First-principles data

[r²SCAN] InAl3As4 (P2/c, No. 13) (remark: doubtful: it includes the strain energy of another functional's geometry): energy relative to the I4/mmm order = -19.92 meV/atom
[SG4] Ti6MoCu (Pmmm, No. 47) (remark: doubtful: it includes the strain energy of another functional's geometry): energy relative to the I4/mmm order = -0.246 meV/atom
[HSE] Ta2NbW5 (Fmm2) (remark: doubtful: it includes the strain energy of another functional's geometry): energy relative to the I4/mmm order = 8.474 meV/atom
[optB88-vdW] NbW5Mo2 (P42/mmc) (remark: doubtful: it includes the strain energy of another functional's geometry): energy relative to the I4/mmm order = 0.948 meV/atom